DFT results

r²SCAN predicts that SrPdV2O8 (space group P-3m1) has an E_f of -2.16 eV per atom.

r²SCAN predicts that Ti6Pd5Cu (space group Immm) has an E_f of -0.46 eV per atom.

r2SCAN+rVV10 predicts that La3AlO (space group Pm-3m) has an E_f of -1.49 eV per atom.

r2SCAN+rVV10 predicts that NaGaSn2Br6 (space group R3) has an E_f of -0.91 eV per atom.

r²SCAN gives Mg2SiO4 (space group Fddd) an E_f of -2.98 eV per atom. Experiment gives Mg2SiO4 (olivine, Pnma) a formation enthalpy of -2175.7 kJ/mol, or -3.2214 eV/atom (298.15 K).

r²SCAN gives La3PdIn12 (space group P4/mmm) an E_f of -0.47 eV per atom.

r2SCAN+rVV10 gives CuP4S3Br (space group Cmce) an E_f of -0.25 eV per atom.

r2SCAN+rVV10 gives Rb3NaTe2 (space group Ibam) an E_f of -1.16 eV per atom.

r²SCAN gives YPtAl6 (space group P4/mmm) an E_f of -0.58 eV per atom.

r2SCAN+U+rVV10 predicts that Rb3TlMn2Cl9 (space group P-3m1) has an E_f of -1.76 eV per atom.

r²SCAN predicts that Na3AgSn2O6 (space group C2/m) has an E_f of -1.66 eV per atom.

r²SCAN gives TlAg4F7 (space group P-1) an E_f of -1.41 eV per atom.

r²SCAN gives YPt8Sb2 (space group C2/m) an E_f of -0.51 eV per atom.

r²SCAN predicts that HfZr8Co2 (space group P-1) has an E_f of -0.02 eV per atom.

r²SCAN predicts that Ni4Au2Ge7 (space group C2/m) has an E_f of -0.13 eV per atom.

r²SCAN predicts that Zr2CoCuZn (space group P21/m) has an E_f of -0.21 eV per atom.